First-principles data

Calculations on acetylacetone (enol) adsorbed on bare MgO(100) (coverage 0.71 per nm², reacted: split into C5H7O2 (on Mg) and H (on O), 1 O-H bond opened) with HSE06-D3//r2SCAN+rVV10 (remark: other products may be lower) yield a reactive adsorption energy from the gas (negative if exothermic) of -1.59 eV.